Calculated properties

At the r²SCAN level, RaBaTi2Si3O12 (P213) shows a theoretical density of 4.85 g/cc and an atomisation energy per atom of 6.44 eV per atom.
At the r²SCAN level, LuFe$_2$P$_2$ (I4/mmm) shows a theoretical density of 8.81 g/cc, an E$_{hull}$ (compound itself excluded from the hull) of 49 meV atom⁻¹, an atomisation energy per atom of 4.95 eV per atom and a DOS at E$_F$ of 0.38 per eV per atom.
According to r²SCAN+rVV10, Ba$_2$AgInTe$_4$ (I$\bar{4}$2m) has a theoretical density of 6.36 g/cc, an E$_{hull}$ (compound itself excluded from the hull) of 46 meV atom⁻¹ and an atomisation energy per atom of 3.73 eV per atom.
At the r²SCAN level, Tl$_2$Zr$_6$N$_5$ (P$\bar{3}$m1) shows a theoretical density of 8.78 g/cc, an E$_{hull}$ (compound itself excluded from the hull) of 150 meV atom⁻¹, an atomisation energy per atom of 6.18 eV per atom and a DOS at E$_F$ of 0.40 per eV per atom.
At the r²SCAN+rVV10 level, RbLiSi$_{10}$O$_{21}$ (P2/c) shows a theoretical density of 2.71 g/cc and an atomisation energy per atom of 6.30 eV per atom.
At the r²SCAN level, Ag$_8$In$_3$O$_6$ (P$\bar{3}$) shows a theoretical density of 8.70 g/cc, an E$_{hull}$ (compound itself excluded from the hull) of 56 meV atom⁻¹, an atomisation energy per atom of 3.60 eV per atom and a DOS at E$_F$ of 0.09 per eV per atom.
According to r²SCAN, Lu$_6$Os$_6$Ga$_{16}$Si (R3m) has a theoretical density of 10.99 g/cc, an E$_{hull}$ (compound itself excluded from the hull) of 63 meV atom⁻¹, an atomisation energy per atom of 4.79 eV per atom and a DOS at E$_F$ of 0.38 per eV per atom.
According to GGA-PBEsol, In$_2$(TeO$_3$)$_3$ (P6$_3$/m) has a theoretical density of 3.89 g/cc and an E$_{hull}$ (compound itself excluded from the hull) of 78 meV atom⁻¹.
At the r²SCAN level, TeO$_3$ (tellurium trioxide) (P6$_3$/mmc) shows a theoretical density of 4.95 g/cc, an E$_{hull}$ (compound itself excluded from the hull) of 36 meV atom⁻¹ and an atomisation energy per atom of 3.60 eV per atom. Measurements on TeO3 (R-3c) find a density of 5.07 g/cm³.
According to r²SCAN, TiMo2Al5Si (C2) has a theoretical density of 4.92 g/cc, an E$_{hull}$ (compound itself excluded from the hull) of 191 meV atom⁻¹, an atomisation energy per atom of 4.56 eV per atom and a DOS at E$_F$ of 0.55 per eV per atom.
According to r²SCAN, Li2TiN2 (I41/acd) has a theoretical density of 2.76 g/cc, an E$_{hull}$ (compound itself excluded from the hull) of 71 meV atom⁻¹ and an atomisation energy per atom of 4.66 eV per atom.
According to r²SCAN, Ba$_6$In$_2$O$_9$ (I4/m) has a theoretical density of 6.02 g/cc, an E$_{hull}$ (compound itself excluded from the hull) of 15 meV atom⁻¹ and an atomisation energy per atom of 5.03 eV per atom.
According to r²SCAN, Ti2PdHg (P4/nmm) has a theoretical density of 9.66 g/cc, an E$_{hull}$ (compound itself excluded from the hull) of 39 meV atom⁻¹, an atomisation energy per atom of 3.79 eV per atom and a DOS at E$_F$ of 0.64 per eV per atom.
At the r²SCAN level, Sc$_3$SiB$_6$ (Pmma) shows a theoretical density of 3.47 g/cc, an atomisation energy per atom of 6.14 eV per atom and a DOS at E$_F$ of 0.281 per eV per atom.
At the r²SCAN level, Hf$_{16}$AgC$_{12}$S$_8$ (R$\bar{3}$m) shows a theoretical density of 9.58 g/cc, an E$_{hull}$ (compound itself excluded from the hull) of 67 meV atom⁻¹, an atomisation energy per atom of 7.16 eV per atom and a DOS at E$_F$ of 0.14 per eV per atom.
According to r²SCAN+rVV10, ZnGaGeAs3 (C2221) has a theoretical density of 5.36 g/cc, an E$_{hull}$ (compound itself excluded from the hull) of 4 meV atom⁻¹ and an atomisation energy per atom of 3.28 eV per atom.
At the r²SCAN level, Pb$_3$Zr$_6$N$_4$ (P$\bar{6}$m2) (no spin) shows a theoretical density of 9.01 g/cc, an atomisation energy per atom of 5.98 eV per atom and a DOS at E$_F$ of 0.562 per eV per atom.
According to r²SCAN, Ta6CN (P-31c) has a theoretical density of 15.47 g/cc, an E$_{hull}$ (compound itself excluded from the hull) of 108 meV atom⁻¹, an atomisation energy per atom of 8.07 eV per atom and a DOS at E$_F$ of 0.79 per eV per atom.
According to r²SCAN, Mg$_3$WO$_6$ (R$\bar{3}$) has a theoretical density of 5.40 g/cc, an E$_{hull}$ (compound itself excluded from the hull) of 33 meV atom⁻¹ and an atomisation energy per atom of 5.76 eV per atom.
According to r²SCAN+rVV10, BaLuGaO$_2$S$_2$ (Pnma) has a theoretical density of 5.54 g/cc, an E$_{hull}$ (compound itself excluded from the hull) of 180 meV atom⁻¹ and an atomisation energy per atom of 5.50 eV per atom.
At the r²SCAN level, PdGa2S4 (P2/c) shows a theoretical density of 4.23 g/cc, an E$_{hull}$ (compound itself excluded from the hull) of 110 meV atom⁻¹ and an atomisation energy per atom of 3.69 eV per atom.
At the r²SCAN level, CsLaRu$_4$As$_4$ (P4mm) shows a theoretical density of 7.36 g/cc, an E$_{hull}$ (compound itself excluded from the hull) of 238 meV atom⁻¹, an atomisation energy per atom of 4.58 eV per atom and a DOS at E$_F$ of 0.57 per eV per atom.
At the r²SCAN level, MnAl$_2$ (I4/mmm) (no spin) shows a theoretical density of 4.66 g/cc, an atomisation energy per atom of 3.53 eV per atom and a DOS at E$_F$ of 2.236 per eV per atom.
According to r²SCAN, NaNb4C3S2 (P-3m1) has a theoretical density of 6.07 g/cc, an E$_{hull}$ (compound itself excluded from the hull) of 35 meV atom⁻¹, an atomisation energy per atom of 6.48 eV per atom and a DOS at E$_F$ of 0.32 per eV per atom.